DFT results

Compound  Symmetry  Case  Theory  N-Ge bond length (2 nearest Ge atoms) [angstrom]  k_stretch(N–Ge) for the 2 nearest Ge atoms [eV/Å²]  N–Ge distance (3rd nearest Ge atom) [angstrom]  k_stretch(N–Ge) for the 3rd nearest Ge [eV/Å²]
rutile GeO2  P42/mnm  N on O's site, neutral, 1 unpaired electron  r2SCAN  1.92  11.5  1.93  10.5